DFT results

Compound & Symmetry & experimental value & Functional & E$_{f}$ [eV/atom] \\
\hline
orthorhombic Ag$_{3}$P$_{2}$O$_{7}$ & No. 74 & - & r²SCAN & -1.50 \\
CrRh2S4 & P4122 & - & r²SCAN & -0.65 \\
hexagonal zirconium nitride (ZrN) & No. 194 & ZrN (Fm-3m): formation enthalpy -365.5 kJ/mol, or -1.894 eV/atom (298 K) & r²SCAN & -1.89 \\
orthorhombic Y$_{6}$Rh$_{5}$Ag & No. 71 & - & r²SCAN & -0.77 \\
Ba3GdFe2O9 & P3m1 & - & r2SCAN+U & -2.52 \\
monoclinic PdPtZn & No. 8 & - & r²SCAN & -0.45 \\
monoclinic ordered CuBr$_{1.5}$Cl$_{0.5}$ & No. 12 & - & r2SCAN+U+rVV10 & -0.52 \\
orthorhombic Rh$_{5}$GeSi$_{2}$ & No. 55 & - & r²SCAN & -0.65 \\
rhombohedral CuAu$_{4}$Ga$_{2}$ & No. 166 & - & r²SCAN & -0.11 \\
monoclinic C$_{4}$H$_{3}$O$_{2}$N$_{2}$I & No. 4 & - & r2SCAN+rVV10 & -0.38 \\
orthorhombic TiBrCl$_{2}$ & No. 38 & - & r2SCAN+U+rVV10 & -1.71 \\
TiV3Al2 & P4/nmm & - & r²SCAN & -0.25 \\
tetragonal ordered Zr$_{0.5}$Ti$_{0.5}$Ir & No. 123 & - & r²SCAN & -0.95 \\
orthorhombic BaLa$_{5}$Zn$_{6}$ & No. 65 & - & r²SCAN & -0.28 \\
Mg5Ga4Al4 & I4/m & - & r²SCAN & -0.09 \\
monoclinic La$_{2}$PtSi & No. 11 & - & r²SCAN & -1.00 \\